DFT results

Crystal & Space group & Case & Theory & Remark & Result \\
\hline
MoSi2 (molybdenum disilicide) & No. 139 & suspended 0.95 nm diameter [110]-oriented nanowire, periodic Mo8Si16 cell of 24 atoms, current parallel to the wire, at 300 K & PBEsol + non-self-consistent spin-orbit coupling on rescaled r²SCAN geometries & not checked against measurements; partly reconstructed from the ideal cut; functionals differ widely on its moments; the k-mesh may miscount a channel & ballistic-limit conductance (chemical potential shift Δμ = -0.2 eV) 2.07 G₀; ballistic-limit conductance (chemical potential shift Δμ = -0.1 eV) 2.73 G₀; ballistic-limit conductance (chemical potential shift Δμ = +0.1 eV) 4.06 G₀; ballistic-limit conductance (chemical potential shift Δμ = +0.2 eV) 3.62 G₀ \\
Al & Fm-3m & free-standing 1 nm diameter [110] nanowire, 14 atoms per repeat, 300 K, current along the wire & r²SCAN & not checked against measurements & ballistic conductance 16.0 G₀; ballistic Landauer conductance per cross-sectional area G/A 1.58 ×10¹⁵ S/m²; (G_bal/A)/(G_bal/A)_bulk 1.15; conductivity relative to bulk at the same constant relaxation time 0.926 \\
TiN (titanium mononitride) & No. 225 & suspended 0.63 nm diameter [111]-oriented nanowire, periodic Ti12N12 cell of 24 atoms, current parallel to the wire, at 300 K & r²SCAN & not checked against measurements; magnetic here, unlike the bulk, perhaps spuriously & ballistic conductance 2.48 G₀; ballistic Landauer conductance per cross-sectional area G/A 0.620 ×10¹⁵ S/m²; (G_bal/A)/(G_bal/A)_bulk 0.471; conductivity relative to bulk at the same constant relaxation time 0.229; majority-spin ballistic conductance fraction G_maj/(G_maj + G_min) 40 % \\
CoAl & Pm-3m & free-standing 0.78 nm diameter [100] nanowire, 12 atoms per repeat, as Al6Co6, 300 K, current along the wire & r²SCAN on rescaled PBEsol geometries & not checked against measurements & ballistic conductance 6.50 G₀; ballistic Landauer conductance per cross-sectional area G/A 1.05 ×10¹⁵ S/m²; (G_bal/A)/(G_bal/A)_bulk 2.53; conductivity relative to bulk at the same constant relaxation time 2.12 \\
Pt (platinum) & No. 225 & suspended 0.73 nm diameter [111]-oriented nanowire, longitudinal transport at 300 K, 19 atoms per period & r²SCAN on rescaled PBEsol geometries & not checked against measurements & ballistic conductance 4.55 G₀; ballistic Landauer conductance per cross-sectional area G/A 0.826 ×10¹⁵ S/m²; (G_bal/A)/(G_bal/A)_bulk 0.412; conductivity relative to bulk at the same constant relaxation time 0.341; majority-spin ballistic conductance fraction G_maj/(G_maj + G_min) 54 % \\
WC & P-6m2 & free-standing 0.87 nm diameter [0001] nanowire, 16 atoms per repeat, as W8C8, 300 K, current along the wire & RPBE on rescaled r²SCAN geometries & not checked against measurements & ballistic-limit conductance (chemical potential shift Δμ = -0.2 eV) 7.85 G₀; ballistic-limit conductance (chemical potential shift Δμ = -0.1 eV) 6.49 G₀; ballistic-limit conductance (chemical potential shift Δμ = +0.1 eV) 8.68 G₀; ballistic-limit conductance (chemical potential shift Δμ = +0.2 eV) 7.06 G₀ \\
WSi2 (tungsten disilicide) & No. 139 & suspended 1.06 nm diameter [100]-oriented nanowire, periodic W7Si14 cell of 21 atoms, current parallel to the wire, at 300 K & PBEsol on rescaled r²SCAN geometries & not checked against measurements; functionals differ widely on its moments; its moments gain little, and may vanish with more k-points & ballistic-limit conductance (chemical potential shift Δμ = -0.2 eV) 6.88 G₀; ballistic-limit conductance (chemical potential shift Δμ = -0.1 eV) 6.16 G₀; ballistic-limit conductance (chemical potential shift Δμ = +0.1 eV) 4.50 G₀; ballistic-limit conductance (chemical potential shift Δμ = +0.2 eV) 6.72 G₀ \\
PtAl & No. 198 & suspended 1.2 nm diameter [110]-oriented nanowire, periodic Al27Pt27 cell of 54 atoms, current parallel to the wire, at 300 K & r²SCAN & not checked against measurements & ballistic-limit conductance (chemical potential shift Δμ = -0.2 eV) 2.53 G₀; ballistic-limit conductance (chemical potential shift Δμ = -0.1 eV) 3.24 G₀; ballistic-limit conductance (chemical potential shift Δμ = +0.1 eV) 3.24 G₀; ballistic-limit conductance (chemical potential shift Δμ = +0.2 eV) 3.44 G₀ \\
Os (osmium) & No. 194 & suspended 0.55 nm diameter [10-10]-oriented nanowire, longitudinal transport at 300 K, 8 atoms per period & r²SCAN & not checked against measurements; magnetic here, unlike the bulk, perhaps spuriously; functionals differ widely on its moments; its moments gain little, and may vanish with more k-points; a lower magnetic state may have been missed & ballistic conductance 4.19 G₀; ballistic Landauer conductance per cross-sectional area G/A 1.37 ×10¹⁵ S/m²; (G_bal/A)/(G_bal/A)_bulk 1.22; conductivity relative to bulk at the same constant relaxation time 0.825; majority-spin ballistic conductance fraction G_maj/(G_maj + G_min) 57 % \\
Cu (copper) & No. 225 & suspended 0.57 nm diameter [111]-oriented nanowire, longitudinal transport at 300 K, 14 atoms per period & RPBE on rescaled r²SCAN geometries & not checked against measurements; very sensitive to the Fermi level & ballistic conductance 1.92 G₀; ballistic Landauer conductance per cross-sectional area G/A 0.546 ×10¹⁵ S/m²; (G_bal/A)/(G_bal/A)_bulk 0.512; conductivity relative to bulk at the same constant relaxation time 0.241 \\
Nb & Im-3m & free-standing 1.97 nm diameter [111] nanowire, 48 atoms per repeat, 300 K, current along the wire & r²SCAN & not checked against measurements; the k-mesh may miscount a channel & ballistic-limit conductance (chemical potential shift Δμ = -0.2 eV) 32.1 G₀; ballistic-limit conductance (chemical potential shift Δμ = -0.1 eV) 33.5 G₀; ballistic-limit conductance (chemical potential shift Δμ = +0.1 eV) 34.4 G₀; ballistic-limit conductance (chemical potential shift Δμ = +0.2 eV) 32.7 G₀ \\
Ag & Fm-3m & free-standing 0.56 nm diameter [111] nanowire, 10 atoms per repeat, 300 K, current along the wire & PBEsol on rescaled r²SCAN geometries & not checked against measurements; partly reconstructed from the ideal cut & ballistic-limit conductance (chemical potential shift Δμ = -0.2 eV) 3.00 G₀; ballistic-limit conductance (chemical potential shift Δμ = -0.1 eV) 3.00 G₀; ballistic-limit conductance (chemical potential shift Δμ = +0.1 eV) 3.00 G₀; ballistic-limit conductance (chemical potential shift Δμ = +0.2 eV) 2.90 G₀ \\